MnB11S12O54 (space group P1)
functional: r2SCAN+rVV10
remark: the magnetic order is undecided
net magnetization: 0.05 μB per atom

Rb2Nb3F9 (space group C2/m)
functional: DFT-r2SCAN
net magnetization: 0.00 μB per atom

intermetallic Fe2Rh2Al (space group R-3m)
functional: DFT-r2SCAN
net magnetization: 1.46 μB per atom

Hf6N (space group P-31m)
functional: DFT-r2SCAN
net magnetization: 0.00 μB per atom

alpha-NaAlO2
functional: r2SCAN+rVV10
net magnetization: 0.00 μB per atom

TbTi4N6 (space group C2/m)
functional: DFT-r2SCAN
remark: 4f moments left out
net magnetization: 0.00 μB per atom

gadolinium cobalt scandium oxide (Gd7CoSc8O16) (space group R-3m)
functional: DFT-r2SCAN
remark: the magnetic order is undecided
net magnetization: 0.31 μB per atom

Hf3Ru3SiP2 (space group P-62m)
functional: DFT-r2SCAN
net magnetization: 0.00 μB per atom

intermetallic FeCo2Sn3 (space group Pmma)
functional: DFT-r2SCAN
net magnetization: 0.00 μB per atom

intermetallic La3Ni2Sn3 (space group Cmcm)
functional: DFT-PBEsol
net magnetization: 0.00 μB per atom

Ca24Mg7HgO32 (space group Fmmm)
functional: r2SCAN0
net magnetization: 0.00 μB per atom

Ba7TiO2(O2)7 (space group Cm)
functional: DFT-PBEsol
net magnetization: 0.00 μB per atom

nickel zinc germanide (Ni2ZnGe2) (space group P-3m1)
functional: DFT-r2SCAN
net magnetization: 0.00 μB per atom

gadolinium aluminum oxide (Gd4Al4O11) (space group Pm)
functional: DFT-r2SCAN
net magnetization: 0.00 μB per atom

intermetallic Sc3Rh4Cu (space group R-3m)
functional: DFT-r2SCAN
net magnetization: 0.00 μB per atom

SbAsSe3 (space group Pnma)
functional: HSE06+D3
net magnetization: 0.00 μB per atom

Ti3NbIr2 (space group P4mm)
functional: DFT-r2SCAN
net magnetization: 0.00 μB per atom

BaCa(CO3)2 (space group P21/m)
functional: r2SCAN+rVV10
net magnetization: 0.00 μB per atom

intermetallic Sm3Pd7Ga4 (space group Immm)
functional: DFT-r2SCAN
remark: 4f moments left out
net magnetization: 0.00 μB per atom

calcium rhodium silicide (CaRh2Si2) (space group I4/mmm)
functional: DFT-r2SCAN
net magnetization: 0.00 μB per atom

intermetallic Ti3Tc2Al (space group P4/mmm)
functional: DFT-r2SCAN
net magnetization: 0.00 μB per atom

RaAg (space group P63/mmc)
functional: r2SCAN+rVV10
net magnetization: 0.00 μB per atom

Ba3BP3O12 (space group Ibca)
functional: DFT-r2SCAN
net magnetization: 0.00 μB per atom

zirconium titanium telluride (ZrTiTe4) (space group P2/m)
functional: optB86b-vdW
net magnetization: 0.00 μB per atom